DFT results

- Si(111)–Ti₅Si₃ interface, with Pt segregation: r²SCAN interfacial energy per unit area (γ_int) 0.46 J/m^2
- Pmc21 AlInN2(110) [wurtzite (10-10)] on P-3m1 Ag2BaS2(10-11): r²SCAN+rVV10 with HSE06 band edges VBO (AlInN₂ relative to Ag₂BaS₂) -0.32 eV, CBO (AlInN₂ relative to Ag₂BaS₂) 0.21 eV